At the r2SCAN with semicore states level, an In atom (bonded to 5 O at 2.08 to 2.21 Å) in a-In–Ga–Zn–O with cation ratio In:Ga:Zn = 1:1:2 (defect-free, melt-quenched sample 2) (remark: such values missed their lab check, which had only other elements; a learned potential made the glass) shows an indium-115 quadrupolar coupling C_Q of -120 MHz.
According to rev-vdW-DF2, Co(CO)(NO) on the Al/Co-terminated (110) surface of CoAl (remark: this method missed its lab check) has a reaction energy of formation from solid cobalt and the gases CH4, H2O, NH3 and H2 of 3.00 eV.
According to r2SCAN, an Mg atom dissolved interstitially in amorphous Ru37Ta37N26 (relaxed from the largest voids, site-averaged) (remark: a learned potential made the glass) has a net Bader charge on Mg in the relaxed resting position of 1.66 e, a Mg Bader volume at the local minimum of 4.9 Å^3, a magnetic moment of Mg at rest of 0.0 Bohr magnetons and a nearest-neighbour distance from Mg at its equilibrium position of 2.06 angstrom.
According to PBEsol on r2SCAN+rVV10 geometries, a free-standing (111) film of 5 cation layers cut from polar orthorhombic (Pca21) HfO2 (polar axis c, with 1 HF taken up on each face per 45 Å² cell) (remark: not checked against measurements; sensitive to the arrangement of H) has an electron potential energy in vacuum outside the positive polar surface minus that outside the negative one of -1.99 eV.
According to a collision-limit estimate on CCSD(T)//PBE0-D3(BJ), the gas-phase reaction SiMe3(acac) → SiMe3 + acac (acac: acetylacetonato) (remark: not checked against measurements) has an upper-limit estimate of log10(k_∞ / s⁻¹) at T = 200 °C of -25.3, an upper-limit estimate of log10(k_∞ / s⁻¹) at T = 300 °C of -17.3 and an upper-limit estimate of log10(k_∞ / s⁻¹) at T = 400 °C of -11.8.
According to LDA, Mg/F co-substituted anatase TiO2 with 1 Mg on the Ti sublattice and 2 F on the O sublattice per 8 f.u. (Cm symmetry, lowest in energy of the configurations tested, zero-stress cell, axes as in ideal anatase (a ≤ b), single domain at constant strain and 0 K) (remark: the same calculation in r2SCAN+rVV10 missed its lab check) has an a-axis large-signal dielectric constant κ for a ±1 MV/cm field swing of 48.1, a field-induced polarization along a at 1 MV/cm (stiffer sense) of 4.13 μC/cm², an energy-storage density W at E = 1 MV/cm (E ∥ a, stiffer sense) of 2.04 J/cm³, an induced polarization P_ind (1 MV/cm, E ∥ a, softer sense) of 4.21 μC/cm² and an energy-storage density W at E = 1 MV/cm (E ∥ a, softer sense) of 2.10 J/cm³.
At the harmonic transition-state theory on r2SCAN+rVV10//rev-vdW-DF2 level, CHOH_ad → HCO_ad + H_ad on TiSi2(021) (C49 phase, Si termination, axes b > c > a) (remark: the same calculation in rev-vdW-DF2 missed its lab check on barriers) shows a log10(k_1/s⁻¹), forward step, T = 200 °C of 10.2, a log10(k_1/s⁻¹), forward step, T = 300 °C of 10.7, a log10(k_1/s⁻¹), forward step, T = 400 °C of 11.1 and a log10 of the reverse rate coefficient in s⁻¹ per surface site at 300 °C, for unit coverages of the reacting species of 3.4.
According to r2SCAN on HSE06 geometries, O-site F paired with Si-site Ge in α-quartz SiO2 (charge 0, spin 1/2, about C1 symmetry, nucleus: Si with 4 O at 1.61 to 1.62 Å, 2.98 Å from the atom with the most spin) has a site spin magnetisation (Voronoi-cell integration) of 0.002 electrons.
At the r2SCAN-D4//ωB97X-D3(BJ) level, the gas-phase dissociative electron attachment e⁻ + HfCl(NH2)2 → Hf(NH2)2 + Cl⁻ (remark: not checked against measurements; the spin-orbit correction may lower a closed shell slightly too much) shows a thermochemical reaction threshold ΔE(0 K) of 2.14 eV.
According to r2SCAN, a Zn atom (bonded to 4 O; 3.34 Å from the defect) at interstitial H (charge -1; as H on metal; nearest metals In at 1.9 Å, In at 2.0 Å, Zn at 2.2 Å, Ga at 3.2 Å and Zn at 3.3 Å) in underdense amorphous InGaZnO4 of density 5.53 g/cm³ (remark: not checked against measurements; a learned potential made the glass; usually not the lowest form at this charge; without the cell's charged background, about 0.2 eV higher per unit of positive charge; with the core hole its sign may differ) has an initial-state Zn 1s core-level binding energy shift relative to the Zn average in the defect-free film of -0.26 eV and an initial-state zinc 1s core-electron binding energy minus that of the same atom without the defect of -0.05 eV.
At the r2SCAN+rVV10 level, m-HfO2 (P21/c) with Zr on 75% of cation sites, dopants filling adjacent cation planes in turn normal to the polar-phase b axis (Zr24Hf8O64 cell at its equilibrium lattice parameters) (remark: not checked against measurements) shows a bulk modulus K (VRH) of 174 GPa and a shear modulus (Voigt–Reuss–Hill average) of 96 GPa.
At the PBEsol level, the H interstitial in Rh (Fm-3m) (remark: not checked against measurements) shows a ΔE_f relative to the most stable H site of 0.00 eV.